First-principles data

AlGaIn₃Sb₅ (R3m), +3% shear strain between [0001] and [1-100] / r²SCAN / energy relative to the unstrained cell: 2.062 meV/atom / shear stress: 0.667 GPa
LiNaSeO₄ (I4̄) / PBEsol / bulk modulus: 33 GPa
CuSbTe (Pmn21) / r²SCAN / resistivity at 300 K: 32.9 μΩ cm
GaBiAg₂Te₄ (I4̄) / HSE06 / lowest optical phonon at the zone centre (negative if imaginary): 26.17 cm⁻¹
Zn₂Mg₂SSe₃ (P3m1) / r²SCAN (remark: without LO-TO splitting) / highest zone-center phonon: 372 cm-1
NiPt₂Fe (C2/m) / PBEsol / volume: 13.2 Å³/atom
PdBaAs₂ (Cmcm) / PET-MAD-S 1.6 (machine-learned potential) / lowest optical phonon at the zone centre (negative if imaginary): 58.97 cm⁻¹
Mg3CdTe4 (P-43m), at 4 GPa / HSE06+BSE / refractive index at 589 nm with excitons: 2.803
SrPdZnAl2 (I4mm) / PET-OMat-S (machine-learned potential) / elastic constant C44: 35.46 GPa / Poisson's ratio (Hill average): 0.315 / longitudinal speed of sound in a polycrystal: 4.276 km/s / transverse speed of sound in a polycrystal: 2.224 km/s / elastic Debye temperature: 269.5 K
MoHfS₂Te₂ (P3̄m1) / HSE06 / calculated band gap: 0.00 eV
CaZrN2 (R-3m), at 4.5 GPa / LC-ωPBE / calculated band gap: 6.26 eV
Pt₃Ru (Pmmm) / PBEsol / density of states within about 0.2 eV of the Fermi level: 1.303 states/eV per atom / mean Fermi velocity: 3.428 10⁵ m/s / Drude plasma energy (mean over directions): 6.466 eV / resistivity times mean free path, ρλ (mean over directions): 5.504 10⁻¹⁶ Ω m²